{"compound": "BaSrZrTiO6", "space_group": "F-43m", "method": "SevenNet-0 (machine-learned potential)", "remark": "doubtful: the cell and its end members may not have kept one structure", "alloy formation enthalpy from the Fm-3m parent compounds BaSrTi2O6 and BaSrZr2O6 [meV/atom]": -1.693}